First-principles data

compound & symmetry & case & functional & remark & result \\
\hline
gaseous AlCl3 & - & name: aluminium trichloride & r2SCAN-D4//ωB97X-D3(BJ) & not checked against measurements & vertical first electron affinity 0.14 eV; adiabatic electron affinity 1.47 eV; negative-ion vertical detachment energy 2.68 eV \\
amorphous InGaZnO_x (In/Ga/Zn molar ratio 2/1/3) & - & O atom (bonded to 1 In, 1 Ga and 2 Zn; 3.90 Å from the defect) at an O vacancy (charge +2; the missing O was bonded to 2 In and 2 Zn; nearest metals Zn at 2.5 Å, Zn at 2.5 Å, In at 2.5 Å, In at 3.0 Å and Zn at 3.1 Å) & HSE06 on r2SCAN geometries & such values missed their lab check; a learned potential made the glass & ¹⁷O QCC (C_Q) -2.20 MHz \\
reaction Ru(acac)(CO)* → Ru(CO)* + acac* on Ru/Si-terminated CsCl-type RuSi(110) & - & acac: acetylacetonate & rev-vdW-DF2 & this method missed its lab check & intrinsic activation energy of the surface step, from the adsorbed reactant 1.19 eV \\
alpha-Al2O3 & R-3c & Cr on Al's site & G₀W₀@r2SCAN + r2SCAN relaxation energies & less sure for a partly filled d or f shell; an unsure finite-size correction; the carriers may be the host's own; a charge may not be stable; the host's gap may be too narrow; not converged with the cell's size; not checked against measurements & charge-state transition level (3+/2+) referenced to the VBM 0.78 eV \\
interstitial O in amorphous In-Ga-Zn oxide (In:Ga:Zn = 1:4:1) & - & at a site where it rests at charge 0 as a peroxide ion, with O bonded to Ga at 1.89 Å, In at 2.11 Å, and O bonded to Ga at 1.94 Å, Zn at 2.10 Å, Fermi level at the conduction band minimum, against ½O2 & DFT-r2SCAN & a learned potential made the glass; not checked against measurements, and a related check on crystals missed; one site in one model & energy of formation for charge state 0 0.94 eV; energy of formation for charge state -2 -1.39 eV \\
Sr-Hf co-doped wurtzite AlN with 8.33% Sr and 8.33% Hf on the cation sites & - & unstressed, disorder represented by a single Al$_{40}$Sr$_{4}$Hf$_{4}$N$_{48}$ quasirandom cell & DFT-HSE06 & the same calculation in r2SCAN+rVV10 missed its lab check & thickness-mode electromechanical coupling coefficient kt² 7.0 % \\
low-density non-crystalline InGaZnO$_{4}$ (mass density 5.24 g/cm³) & - & O atom (bonded to 2 In and 1 Ga; 3.25 Å from the defect) at an O vacancy holding two H (charge 0; as two H on metals; the missing O was bonded to 2 Ga and 1 Zn; nearest metals Zn at 1.7 Å, Ga at 2.0 Å, Ga at 2.7 Å, Zn at 2.8 Å and Zn at 3.5 Å) & LAK on r2SCAN geometries & such values missed their lab check; a learned potential made the glass; includes a lasting rearrangement of the glass & ¹⁷O QCC (C_Q) 4.35 MHz \\
dissociative electron attachment to gas-phase AsOCl yielding AsCl⁻ + O & - & - & PBE0-D3(BJ)//ωB97X-D3(BJ) & not checked against measurements & thermochemical onset at 0 K 3.74 eV \\
free-standing (001) slab of polar orthorhombic (Pca21) Hf$_{0.5}$Zr$_{0.5}$O$_{2}$ with 6 cation layers & - & polar axis along c, alternating Hf and Zr planes, 2 H$_{2}$O adsorbed on each surface and 1 H⁺ transferred from the positive to the negative surface per 26 Å² cell & r2SCAN+rVV10 & not checked against measurements & mean cation–O bond length for 3-coordinate O on the negatively polarized surface 2.10 angstrom; mean Bader charge on O atoms coordinated to 3 cations on the negatively poled surface -1.31 e; mean cation–O bond length for 4-coordinate O on the negatively polarized surface 2.19 angstrom; mean Bader charge on O atoms coordinated to 4 cations on the negatively poled surface -1.34 e; average length of the bond from OH to its 1 coordinating metal ion at the negative polar termination 2.14 angstrom; mean Bader charge on OH bonded to 1 cation at the negative polar face -0.69 e \\
Cl on O's site in amorphous Ga-Zn oxide (Ga:Zn = 1:5) & - & mean over sites, Fermi level at the conduction band minimum, against ½Cl2 and ½O2 & HISS & a learned potential made the glass; not checked against measurements & energy of formation for charge state +1 2.46 eV \\
gallium sesquioxide (Ga$_{2}$O$_{3}$) & C2/m & isostructural with β-Ga2O3, b < c < a setting, β = 104°, [100] compressive loading, remaining stresses relaxed to zero & DFT-r2SCAN & - & lateral strain normal to both the load axis and [010] at 0.8% axial compression 0.2 %; lateral strain normal to both the load axis and [010] at 2% axial compression 0.7 %; lateral strain normal to both the load axis and [010] at 4% axial compression 1.4 %; lateral strain normal to both the load axis and [010] at 6% axial compression 2.3 %; lateral strain normal to both the load axis and [010] at 8% axial compression 3.3 %; lateral strain normal to both the load axis and [010] at 8.8% axial compression 3.8 % \\
OH-terminated m-HfO$_{2}$($\bar{1}$11) (terminal OH: 2.3 nm⁻², bridging OH: 2.3 nm⁻²) & - & C atom (in C10H24MoN3; bonded to 3 H and C; 2.3 Å above the adsorbate-free surface's top heavy atom; one of 3 alike) of the adsorbed product of the step O-H* + Mo(NtBu)2(NMe2)2 → O-Mo(NtBu)2(NMe2)* + HNMe2, areal coverage of 0.76 per square nanometer & r2SCAN ΔSCF on r2SCAN+rVV10 geometries & not checked against measurements; the product may have lower forms & core-level C 1s binding-energy shift (relative to C bonded to 3 H and C in gaseous Mo(NtBu)2(NMe2)2) -0.45 eV; initial-state part of the C 1s shift (relative to C bonded to 3 H and C in gaseous Mo(NtBu)2(NMe2)2) 0.42 eV; final-state (screening) part of the C 1s shift (relative to C bonded to 3 H and C in gaseous Mo(NtBu)2(NMe2)2) -0.87 eV \\
molybdenum (Mo) & Im$\bar{3}$m & Y substituting for Mo at the unstable stacking fault for 1/2[11$\bar{1}$] slip on (112) & DFT-r2SCAN & - & Q$_{Bader}$(Y), site nearest the fault plane 1.31 e; d$_{NN}$(Y), site closest to fault plane 2.818 angstrom; Q$_{Bader}$(Y), far from the fault 1.23 e; shortest bond length of Y in the bulk-like region away from the fault 2.805 angstrom; relaxation volume far from the fault 7.6 Å3 \\
amorphous ternary oxide containing indium and zinc in a mole ratio of 1 to 5 & - & In atom (with a share of the trapped electrons; neighbours O at 2.19, 2.20, 2.23 and 2.28 Å; nearest metal Zn at 2.91 Å; 1.93 Å from the defect) at an O vacancy (charge 0; the missing O was bonded to 3 In; nearest metals In at 1.8 Å, In at 1.9 Å, In at 2.3 Å, Zn at 3.1 Å and Zn at 3.2 Å) & HSE06 ΔSCF on r2SCAN geometries & not checked against measurements; a learned potential made the glass & indium 3d core-level binding energy minus its mean value in the film without defects 0.11 eV \\
clean TiN(100) & - & ordered monolayer of the thiol C8H18S (R-SH → RS* + ½ H2, R = octyl), molecules packed at 3.74 per nm², 1 to a cell & optB88-vdW on rev-vdW-DF2 geometries & not checked against measurements; noisy by about 0.05 eV & work function Φ of the uncoated substrate 3.20 eV \\
4H-carborundum & P6$_{3}$mc & magnesium-on-carbon substitution (Mg$_{\mathrm{C}}$), 4H, Mg_C(k), q = 0, relaxed to an off-site Mg_i–V_C-like geometry, n$_{def}$ = 1×10²⁰ cm⁻³, orientational average & r2SCAN + T-matrix and Boltzmann transport & this method missed its lab check & lattice thermal conductivity κ$_{L}$ at 200 K 284 W m⁻¹ K⁻¹; lattice thermal conductivity κ$_{L}$ at 400 K 120 W m⁻¹ K⁻¹; lattice thermal conductivity κ$_{L}$ at 600 K 82.5 W m⁻¹ K⁻¹ \\